{"formula": "elementary step HCN* → CH* + N* at the Ni/Si-terminated (111) surface of NiSi", "xc": "harmonic transition-state theory on r2SCAN+rVV10//rev-vdW-DF2", "remark": "the same calculation in rev-vdW-DF2 missed its lab check on barriers", "log10 k_fwd (s⁻¹) at 200 °C": -1.6, "log10 k_fwd (s⁻¹) at 300 °C": 1.0, "log10 k_fwd (s⁻¹) at 400 °C": 2.9, "log₁₀(k_−1/s⁻¹), reverse step, per site with θ = 1 for each reacting adsorbate, T = 300 °C": -0.2, "log10 of the probability of reaction per surface impingement from the gas at 300 °C": 0.0}
{"formula": "reaction cyclo[CCCH2CCCHCHCH]* → CH2CCCHCHCHCC* on Al/Ir-terminated IrAl(110)", "xc": "harmonic transition-state theory on r2SCAN+rVV10//rev-vdW-DF2", "remark": "the same calculation in rev-vdW-DF2 missed its lab check on barriers; the barrier may be too low, as DFT didn't follow the whole path", "log10 k_fwd (s⁻¹) at 200 °C": 1.9, "log10 k_fwd (s⁻¹) at 300 °C": 4.0, "log10 k_fwd (s⁻¹) at 400 °C": 5.4, "decadic logarithm of the backward rate coefficient in s⁻¹ at 300 °C": 3.3}
{"formula": "cyclo[C(C(CH2)(CH3))CHCHC(CH3)CHCH](ads) + O(ads) → cyclo[C(C(CH)(CH3))CHCHC(CH3)CHCH](ads) + OH(ads) on Ru(0001)", "xc": "harmonic transition-state theory on RPBE//rev-vdW-DF2", "log₁₀(k1/s⁻¹), forward step, per site with θ = 1 for each adsorbed reactant, T = 200 °C": -2.0, "log₁₀(k1/s⁻¹), forward step, per site with θ = 1 for each adsorbed reactant, T = 300 °C": 0.6, "log₁₀(k1/s⁻¹), forward step, per site with θ = 1 for each adsorbed reactant, T = 400 °C": 2.5, "log₁₀(k_−1/s⁻¹), reverse step, per site with θ = 1 for each reacting adsorbate, T = 300 °C": 4.1}
{"formula": "CH3N(CH3)CH2CHN(CH2)CH2* → CH2CHN(CH2)CH2* + N(CH3)2* on Si-terminated NiSi2(111)", "xc": "harmonic transition-state theory on RPBE//rev-vdW-DF2", "log10 k_fwd (s⁻¹) at 200 °C": 0.7, "log10 k_fwd (s⁻¹) at 300 °C": 2.8, "log10 k_fwd (s⁻¹) at 400 °C": 4.3, "log₁₀(k_−1/s⁻¹), reverse step, per site with θ = 1 for each reacting adsorbate, T = 300 °C": -5.4}
{"formula": "Al(CH3)3_ads + MoO2F2_ads → Al(CH3)3F_ads + MoO2F_ads over Mo(110)", "xc": "harmonic transition-state theory on r2SCAN+rVV10//rev-vdW-DF2", "remark": "the same calculation in rev-vdW-DF2 missed its lab check on barriers; only an estimate, as no saddle converged; further bonds break past the saddle", "log₁₀(k1/s⁻¹), forward step, per site with θ = 1 for each adsorbed reactant, T = 200 °C": 8.9, "log₁₀(k1/s⁻¹), forward step, per site with θ = 1 for each adsorbed reactant, T = 300 °C": 9.7, "log₁₀(k1/s⁻¹), forward step, per site with θ = 1 for each adsorbed reactant, T = 400 °C": 10.3, "log₁₀(k_−1/s⁻¹), reverse step, per site with θ = 1 for each reacting adsorbate, T = 300 °C": 7.6}
{"formula": "Al-to-Ti transfer of CH3CH(CH2)CH3 on Al-terminated Al3Ti(110) (Al(CH3CH(CH2)CH3)3F* + TiF3* → Al(CH3CH(CH2)CH3)2F* + Ti(CH3CH(CH2)CH3)F3*)", "xc": "harmonic transition-state theory on optB88-vdW//rev-vdW-DF2", "remark": "the same calculation in rev-vdW-DF2 missed its lab check on barriers; the barrier may be too low, as DFT didn't follow the whole path", "log₁₀(k1/s⁻¹), forward step, per site with θ = 1 for each adsorbed reactant, T = 200 °C": 7.5, "log₁₀(k1/s⁻¹), forward step, per site with θ = 1 for each adsorbed reactant, T = 300 °C": 8.4, "log₁₀(k1/s⁻¹), forward step, per site with θ = 1 for each adsorbed reactant, T = 400 °C": 9.0, "log₁₀(k_−1/s⁻¹), reverse step, per site with θ = 1 for each reacting adsorbate, T = 300 °C": 3.8}
{"formula": "elementary step SiH4* + F* → SiH3* + HF* on C49-phase TiSi2(021) with Si termination (axis order a < c < b)", "xc": "harmonic transition-state theory on r2SCAN+rVV10//rev-vdW-DF2", "remark": "the same calculation in rev-vdW-DF2 missed its lab check on barriers; a lower path, on which other bonds change too, may exist", "log₁₀(k1/s⁻¹), forward step, per site with θ = 1 for each adsorbed reactant, T = 200 °C": -1.6, "log₁₀(k1/s⁻¹), forward step, per site with θ = 1 for each adsorbed reactant, T = 300 °C": 1.0, "log₁₀(k1/s⁻¹), forward step, per site with θ = 1 for each adsorbed reactant, T = 400 °C": 2.9, "log₁₀(k_−1/s⁻¹), reverse step, per site with θ = 1 for each reacting adsorbate, T = 300 °C": 4.0}
{"formula": "the reaction AlH(CH3)2Cl* + Rh(CO)2* → Al(CH3)2Cl* + RhH(CO)2* on Al/Rh-terminated RhAl(110)", "xc": "harmonic transition-state theory on rev-vdW-DF2", "remark": "this method missed its lab check on barriers; a bond is so stretched that an adsorbate may be little more than its pieces; the saddle has no imaginary mode on a rigid slab; the barrier may be far too high, as the path may not begin at the reactant's lowest pose", "log₁₀(k1/s⁻¹), forward step, per site with θ = 1 for each adsorbed reactant, T = 200 °C": 2.6, "log₁₀(k1/s⁻¹), forward step, per site with θ = 1 for each adsorbed reactant, T = 300 °C": 4.3, "log₁₀(k1/s⁻¹), forward step, per site with θ = 1 for each adsorbed reactant, T = 400 °C": 5.5}
{"formula": "Langmuir–Hinshelwood step cyclo[CCCH2CH2CCHCHCH2](a) + O(a) → cyclo[CCCH2CHCCHCHCH2](a) + OH(a) over Rh(211)", "xc": "harmonic transition-state theory on RPBE//rev-vdW-DF2", "log₁₀(k1/s⁻¹), forward step, per site with θ = 1 for each adsorbed reactant, T = 200 °C": 0.1, "log₁₀(k1/s⁻¹), forward step, per site with θ = 1 for each adsorbed reactant, T = 300 °C": 2.4, "log₁₀(k1/s⁻¹), forward step, per site with θ = 1 for each adsorbed reactant, T = 400 °C": 4.0, "log₁₀(k_−1/s⁻¹), reverse step, per site with θ = 1 for each reacting adsorbate, T = 300 °C": 0.7}
{"formula": "the reaction COH* → OH* + C* on W(110)", "xc": "harmonic transition-state theory on r2SCAN+rVV10//rev-vdW-DF2", "remark": "the same calculation in rev-vdW-DF2 missed its lab check on barriers", "log10 k_fwd (s⁻¹) at 200 °C": 4.8, "log10 k_fwd (s⁻¹) at 300 °C": 6.2, "log10 k_fwd (s⁻¹) at 400 °C": 7.1, "log₁₀(k_−1/s⁻¹), reverse step, per site with θ = 1 for each reacting adsorbate, T = 300 °C": -6.4}
{"formula": "decomposition of adsorbed IrCl(CO)3 to adsorbed IrCl(CO)2 and adsorbed CO on the Ir(111) surface", "xc": "harmonic transition-state theory on rev-vdW-DF2", "remark": "this method missed its lab check on barriers; it probably has a faster way to split", "log10 k_fwd (s⁻¹) at 200 °C": 12.4, "log10 k_fwd (s⁻¹) at 300 °C": 12.5, "log10 k_fwd (s⁻¹) at 400 °C": 12.5, "log₁₀(k_−1/s⁻¹), reverse step, per site with θ = 1 for each reacting adsorbate, T = 300 °C": 7.1, "log10 of the probability of reaction per surface impingement from the gas at 300 °C": 0.0}
{"formula": "elementary step HN(CH3)2* → N(CH3)2* + H* on β-Mo2N(001) (Mo/N termination)", "xc": "harmonic transition-state theory on RPBE//rev-vdW-DF2", "log10 k_fwd (s⁻¹) at 200 °C": 2.8, "log10 k_fwd (s⁻¹) at 300 °C": 4.7, "log10 k_fwd (s⁻¹) at 400 °C": 6.0, "log₁₀(k_−1/s⁻¹), reverse step, per site with θ = 1 for each reacting adsorbate, T = 300 °C": 4.6, "log10 of the probability of reaction per surface impingement from the gas at 300 °C": -8.4}
{"formula": "rearrangement of adsorbed Ta(NH3)F to adsorbed Ta(NH2)(HF) on the N-terminated (10-11) surface of ε-TaN", "xc": "harmonic transition-state theory on RPBE//rev-vdW-DF2", "log10 k_fwd (s⁻¹) at 200 °C": -6.4, "log10 k_fwd (s⁻¹) at 300 °C": -2.8, "log10 k_fwd (s⁻¹) at 400 °C": -0.3, "decadic logarithm of the backward rate coefficient in s⁻¹ at 300 °C": 11.3}
{"formula": "the reaction Ti(N(CH3)2)2(NH2)Cl2* → Ti(N(CH3)2)2Cl2* + NH2* on N/Ti-terminated TiN(100)", "xc": "harmonic transition-state theory on RPBE//rev-vdW-DF2", "log10 k_fwd (s⁻¹) at 200 °C": 1.6, "log10 k_fwd (s⁻¹) at 300 °C": 3.6, "log10 k_fwd (s⁻¹) at 400 °C": 5.0, "log₁₀(k_−1/s⁻¹), reverse step, per site with θ = 1 for each reacting adsorbate, T = 300 °C": 5.6}
{"formula": "H elimination from cyclo[CH2CH2CH2CH2CH2CH2CH2CH2]* to give cyclo[CH2CH2CH2CH2CH2CH2CH2CH]* + H* on the Si-terminated (011) face of IrSi (b < a < c)", "xc": "harmonic transition-state theory on r2SCAN+rVV10//rev-vdW-DF2", "remark": "the same calculation in rev-vdW-DF2 missed its lab check on barriers", "log10 k_fwd (s⁻¹) at 200 °C": 3.5, "log10 k_fwd (s⁻¹) at 300 °C": 5.0, "log10 k_fwd (s⁻¹) at 400 °C": 6.1, "log₁₀(k_−1/s⁻¹), reverse step, per site with θ = 1 for each reacting adsorbate, T = 300 °C": 0.0, "log10 of the probability of reaction per surface impingement from the gas at 300 °C": -5.1}
{"formula": "reaction CHCHCHCCH* → CHCHCH* + CHC* on Si-terminated MnP-type RhSi(011) (axes b < a < c)", "xc": "harmonic transition-state theory on optB88-vdW//rev-vdW-DF2", "remark": "the same calculation in rev-vdW-DF2 missed its lab check on barriers", "log10 k_fwd (s⁻¹) at 200 °C": -0.3, "log10 k_fwd (s⁻¹) at 300 °C": 2.1, "log10 k_fwd (s⁻¹) at 400 °C": 3.8, "log₁₀(k_−1/s⁻¹), reverse step, per site with θ = 1 for each reacting adsorbate, T = 300 °C": 3.3}